Q: What does DFT-PBEsol give for substitutional antimony on the selenium site in Fe₃O₃Se₂Sr₂ (Pbam) (1 out of 8)?
A: The density of states within about 0.4 eV of the Fermi level is 0.570 states/eV per atom, the spin polarisation near the Fermi level is -41.20 %, the net spin moment of the cell is 42.51 μB and the largest spin moment on one atom is 3.115 μB.

Task: estimate the BEEF-vdW result for La2Ru2Zn (Immm).
Answer: density of states within about 0.4 eV of the Fermi level 0.766 states/eV per atom

Task: estimate the hybrid DFT (HSE06) result for a (001) slab of Au₂Pd₅Zn₂ (C2/m) (11.3 Å slab).
Answer: theoretical band gap 0.00 eV

Q: What does DFT-PBEsol give for MgN₂Zr (R3̄m)?
A: The volume is 11.3 Å³/atom.

Q: What does PET-MAD-S 1.6 (machine-learned potential) give for MoNb₂Ta₄ (Cmmm)?
A: The bulk modulus is 173 GPa.

Q: What does DFT (LDA) give for AlIn₆Sb₇ (P1)?
A: The theoretical gap between filled and empty levels is 0.000 eV.

Q: What does MS1 give for a (112̄0) slab of HgSeTeZn (P3m1) (10.7 Å slab)?
A: The ionization potential is 5.16 eV.

Task: estimate the hybrid DFT (HSE06) result for AuMg₃Pd (Cmcm).
Answer: theoretical band gap 0.00 eV